[DFT (LDA)] cubic RbW2O6 in Fd-3m, cubic, biaxially strained by +1.6% in the (001) plane: mass density = 6.665 g/cc, average nearest-neighbour interatomic distance = 2.062 Å, shortest O–neighbor distance in the first coordination shell = 1.917 Å, maximum first-shell bond length around oxygen = 1.938 Å, strain along the (001) plane normal = -1.203 %
[DFT (PBEsol)] trigonal SbAlPAs in P3m1, trigonal: mass density = 3.996 g/cc, average nearest-neighbour interatomic distance = 2.474 Å, a-axis lattice constant = 3.931 Å, length of lattice vector c = 7.905 Å, mean Sb-site bond distance (CN = 4) = 2.807 Å
[DFT (PBEsol)] tetragonal ZrTiSe4 in P-4m2, tetragonal: mass density = 5.739 g/cc, average nearest-neighbour interatomic distance = 2.613 Å, a-axis lattice constant = 4.499 Å, length of lattice vector c = 6.504 Å, mean Se-site bond distance (CN = 2) = 2.613 Å
[DFT (PBEsol)] orthorhombic BaPbSi2O6 in Amm2, orthorhombic: mass density = 5.958 g/cc, average nearest-neighbour interatomic distance = 1.833 Å, a-axis lattice constant = 6.051 Å, b lattice parameter = 6.224 Å, length of lattice vector c = 7.350 Å, mean Si-site bond distance (CN = 6) = 2.126 Å
[DFT (PBEsol)] As in Pm-3m: mass density = 6.359 g/cc, average nearest-neighbour interatomic distance = 2.695 Å, a-axis lattice constant = 2.695 Å, mean As-site bond distance (CN = 6) = 2.695 Å [lab value: As (A7, R-3m): density 5.72 g/cm³ (298 K)]
[PBE+D3(BJ)] monoclinic LiBiBr4 in C2/m, monoclinic: mass density = 4.997 g/cc, average nearest-neighbour interatomic distance = 2.780 Å, a-axis lattice constant = 12.84 Å, b lattice parameter = 4.048 Å, length of lattice vector c = 6.931 Å, angle β between the conventional lattice vectors a and c = 98.84 deg
[DFT (r2SCAN)] CoCu2Sn in P-6m2 (remark: not the ground state; doubtful: the run may have ended in a false, metastable or unconverged electronic or spin state): mass density = 7.767 g/cc, average nearest-neighbour interatomic distance = 2.445 Å, a-axis lattice constant = 3.957 Å, length of lattice vector c = 4.804 Å, mean Co-site bond distance (CN = 6) = 2.560 Å
[DFT (PBEsol)] SnGe2O6 in C222: mass density = 3.628 g/cc, a-axis lattice constant = 5.493 Å, b lattice parameter = 9.794 Å, length of lattice vector c = 6.126 Å